compound & symmetry & functional & result \\
\hline
pyrite-type RhTe$_2$ & - & PBEsol with the coupling to phonons & γ 7.67 mJ/(mol K²) \\
Zr$_5$AlC$_3$H & P3m1, trigonal & r²SCAN & formation enthalpy -0.83 eV per atom \\
Rb$_2$Ga$_{12}$Se$_{13}$ & P1, triclinic & r2SCAN+rVV10 & volume 29.9 Å³ per atom \\
HgTiO$_3$ & R-3c, rhombohedral & r2SCAN+rVV10 & DOS effective mass of electrons m$_{de}$ 0.50 m_0; minimum directional electron effective mass 0.36 m_0; heaviest principal electron mass 1.19 m_0; vertical energy gap from the conduction band edge to the next band up 0.55 eV; valence-band DOS effective mass 4.99 m_0; hole effective mass in the lightest direction 2.43 m_0 \\